ωB97M-V//ωB97X-D3(BJ) predicts that the gas-phase dissociative electron attachment e⁻ + SiF3(SMe) → SiF2(SMe)⁻ + F (remark: not checked against measurements) has a 0 K thermochemical threshold energy of 4.54 eV.

r2SCAN-D4//ωB97X-D3(BJ) gives the gas-phase dissociative electron attachment e⁻ + ZnFCl → ZnF⁻ + Cl (remark: not checked against measurements) a 0 K thermochemical threshold energy of 2.47 eV.

ωB97M-V//ωB97X-D3(BJ) gives the gas-phase dissociative ionization e⁻ + Mn(O2CH) → Mn + O2CH⁺ (rearranged) + 2 e⁻ (remark: not checked against measurements) a 0 K thermochemical threshold energy of 11.07 eV.

PBE0-D3(BJ)//ωB97X-D3(BJ) gives the gas-phase dissociative ionization e⁻ + SiCl4 → SiCl3⁺ + Cl + 2 e⁻ (remark: not checked against measurements) a 0 K thermochemical threshold energy of 12.50 eV.

r2SCAN-D4//ωB97X-D3(BJ) gives the gas-phase dissociative ionization e⁻ + BMeBr → BMe⁺ + Br + 2 e⁻ (remark: not checked against measurements) a 0 K thermochemical threshold energy of 12.12 eV.

r2SCAN-D4//ωB97X-D3(BJ) predicts that the gas-phase DI process [MgBr2]2 + e⁻ → MgBr2 + MgBr2⁺ + 2 e⁻ (remark: not checked against measurements) has a 0 K thermochemical threshold energy of 11.84 eV.

CCSD(T)//ωB97X-D3(BJ) gives the gas-phase reaction e + ZnCl(O2CH) → ZnCl + O2CH⁺ + 2e with rearrangement of the cation (remark: not checked against measurements) a 0 K thermochemical threshold energy of 12.16 eV.

PBE0-D3(BJ)//ωB97X-D3(BJ) gives the gas-phase ion-pair formation e⁻ + EtOH → CH3CHOH⁺ + H⁻ + e⁻ (parent molecule: ethanol) (remark: not checked against measurements) a 0 K thermochemical threshold energy of 9.98 eV.

B2GP-PLYP-D3(BJ)//ωB97X-D3(BJ) predicts that the gas-phase ion-pair formation e⁻ + VO(OMe)3 → V(OMe)3⁺ + O⁻ + e⁻ (remark: not checked against measurements) has a 0 K thermochemical threshold energy of 11.82 eV.

ωB97M-V//ωB97X-D3(BJ) predicts that the EI fragmentation RhO + e⁻ → O⁺ + Rh + 2e⁻ in the gas phase (remark: not checked against measurements; a ground state's spin is unsure; an atom's spin-orbit lowering may be too small) has a 0 K thermochemical threshold energy of 17.83 eV.

ωB97M-V//ωB97X-D3(BJ) gives the gas-phase electron-impact dissociative ionization BCl2 + e⁻ → Cl⁺ + BCl + 2e⁻ (remark: not checked against measurements) a 0 K thermochemical threshold energy of 16.37 eV.

PBE0-D3(BJ)//ωB97X-D3(BJ) gives dissociative electron attachment to gas-phase RhI4 yielding RhI3⁻ + I (remark: not checked against measurements; a ground state's spin is unsure) a 0 K thermochemical threshold energy of -2.27 eV.

r2SCAN-D4//ωB97X-D3(BJ) gives F⁻ formation from gaseous CF3Cl by electron-induced ion-pair dissociation, leaving CF2Cl⁺ (remark: not checked against measurements) a 0 K thermochemical threshold energy of 10.37 eV.

r2SCAN-D4//ωB97X-D3(BJ) predicts that the gas-phase EI fragmentation Te(NH2) + e⁻ → [NH2]⁺ + Te + 2e⁻ (remark: not checked against measurements) has a 0 K thermochemical threshold energy of 13.26 eV.

PBE0-D3(BJ)//ωB97X-D3(BJ) gives the gas-phase dissociative ionization e⁻ + SbEtCl2 → SbCl2⁺ + C2H5 + 2 e⁻ (remark: not checked against measurements) a 0 K thermochemical threshold energy of 10.66 eV.

CCSD(T)//ωB97X-D3(BJ) predicts that the gas-phase dissociative electron attachment e⁻ + SiCpF2 → SiF2⁻ + Cp (remark: not checked against measurements) has a 0 K thermochemical threshold energy of 0.77 eV.

r2SCAN-D4//ωB97X-D3(BJ) predicts that the gas-phase dissociative ionization e⁻ + BaH2 → BaH + H⁺ + 2 e⁻ (remark: not checked against measurements) has a 0 K thermochemical threshold energy of 16.02 eV.

PBE0-D3(BJ)//ωB97X-D3(BJ) gives the gas-phase dissociative electron attachment e⁻ + Ir(C2H4)(CO) → Ir(C2H4)⁻ + CO (remark: not checked against measurements; a ground state's spin is unsure) a 0 K thermochemical threshold energy of 1.89 eV.

PBE0-D3(BJ)//ωB97X-D3(BJ) predicts that the gas-phase dissociative ionization e⁻ + BMe2(NHMe) → BMe(NHMe)⁺ + CH3 + 2 e⁻ (remark: not checked against measurements) has a 0 K thermochemical threshold energy of 10.22 eV.

B2GP-PLYP-D3(BJ)//ωB97X-D3(BJ) predicts that the gas-phase dissociative electron attachment e⁻ + AlH2(NHMe) → AlH2⁻ + NHMe (remark: not checked against measurements) has a 0 K thermochemical threshold energy of 3.40 eV.

B2GP-PLYP-D3(BJ)//ωB97X-D3(BJ) predicts that the gas-phase ion-pair formation e⁻ + Fe(CO)4(CNMe) → Fe(CO)3(CNMe)⁻ + CO⁺ + e⁻ (CNMe: methyl isocyanide) (remark: not checked against measurements; the double hybrid and the other functionals disagree; spin-contaminated) has a 0 K thermochemical threshold energy of 16.22 eV.

r2SCAN-D4//ωB97X-D3(BJ) gives the EI fragmentation SiH2(PH3) + e⁻ → [PH3]⁺ + SiH2 + 2e⁻ (gas phase) (remark: not checked against measurements) a 0 K thermochemical threshold energy of 10.93 eV.

r2SCAN-D4//ωB97X-D3(BJ) predicts that the gas-phase dissociative ionization e⁻ + Rh(cod) → Rh + cod⁺ + 2 e⁻ (cod: 1,5-cyclooctadiene) (remark: not checked against measurements; a ground state's spin is unsure; an atom's spin-orbit lowering may be too small) has a 0 K thermochemical threshold energy of 11.39 eV.

r2SCAN-D4//ωB97X-D3(BJ) gives the gas-phase dissociative ionization e⁻ + Ru(OMe)3 → Ru(OMe)2⁺ + OCH3 + 2 e⁻ (remark: not checked against measurements; a ground state's spin is unsure) a 0 K thermochemical threshold energy of 10.52 eV.

r2SCAN-D4//ωB97X-D3(BJ) predicts that the gas-phase dissociative electron attachment e⁻ + TeCl(OiPr) → TeCl + OiPr⁻ (remark: not checked against measurements) has a 0 K thermochemical threshold energy of 0.49 eV.

r2SCAN-D4//ωB97X-D3(BJ) predicts that the EI fragmentation Co(PF3)2 + e⁻ → [PF3]⁺ + Co(PF3) + 2e⁻ (gas phase) (remark: not checked against measurements; the double hybrid and the other functionals disagree) has a 0 K thermochemical threshold energy of 12.70 eV.

B2GP-PLYP-D3(BJ)//ωB97X-D3(BJ) gives dissociative electron attachment to gas-phase InCl(NH2)2 yielding In(NH2)2⁻ + Cl (remark: not checked against measurements) a 0 K thermochemical threshold energy of 2.18 eV.

B2GP-PLYP-D3(BJ)//ωB97X-D3(BJ) gives the gas-phase dissociative ionization e⁻ + NHSiMe3 → SiMe3⁺ + NH + 2 e⁻ (parent molecule: trimethylsilylaminyl radical) (remark: not checked against measurements) a 0 K thermochemical threshold energy of 10.03 eV.

r2SCAN-D4//ωB97X-D3(BJ) gives the gas-phase dissociative electron attachment e⁻ + SeCl(NHMe) → SeCl⁻ + NHMe (remark: not checked against measurements) a 0 K thermochemical threshold energy of 0.03 eV.

CCSD(T)//ωB97X-D3(BJ) gives the gas-phase dissociative ionization e⁻ + InMeCl2 → InCl2 + CH3⁺ + 2 e⁻ (remark: not checked against measurements) a 0 K thermochemical threshold energy of 12.50 eV.

PBE0-D3(BJ)//ωB97X-D3(BJ) gives the PdF3 + F⁻ channel of DEA to gaseous PdF4 (remark: not checked against measurements) a 0 K thermochemical threshold energy of -1.59 eV.

CCSD(T)//ωB97X-D3(BJ) gives the gas-phase ion-pair formation e⁻ + Ir(chd) → Ir⁻ + chd⁺ + e⁻ (chd: 1,3-cyclohexadiene) (remark: not checked against measurements; some of this molecule's thresholds have a large triples correction) a 0 K thermochemical threshold energy of 9.03 eV.